At the RPBE on rescaled r2SCAN geometries level, H bound to the N vacancy in orthorhombic MoN (Pnma, #62) (nearest neighbors of H: 6 Mo) (remark: not checked against measurements) shows an Eb of interstitial H to the vacancy (no ZPE, Eb > 0 for attraction) of 2.22 eV and a H–vacancy binding energy (relative to interstitial H, positive for attraction, with r2SCAN ZPE correction) of 2.34 eV. At the dielectric-dependent range-separated hybrid r2SCAN level, intralayer Te interstitial in free-standing monolayer 2H-MoTe2 (remark: the defect holds the carrier little better than the perfect sheet does; the same atoms are lower as another defect; an unsure charge correction; such values missed their lab check) shows a (−/2−) defect level above the top of the valence band of 2.13 eV, a (−/2−) defect level below the bottom of the conduction band of -0.23 eV and a (-1/-2) transition level referenced to vacuum of -3.27 eV.